According to HISS, a Si vacancy with added 3 H near the interface of SiO2 on the polar faces of 4H-SiC (in the 4H-SiC, 0.7 Å away from interface 1 with SiO2, Si face (0001)) (remark: one site in one model; includes a wider rearrangement of the stack; its rebonding leaves an atom further out short of a bond; a broken-symmetry spin state; not checked against measurements) has a binding energy (positive if bound) relative to 3 free H atoms (charge -1 before and after) of 12.41 eV.